DFT results

compound	symmetry	method	Fe–neighbour distance averaged over the 8 closest atoms [Å]
Mn-Fe-Al compound Mn₅FeAl₃	Fmm2	DFT (PBEsol)	2.416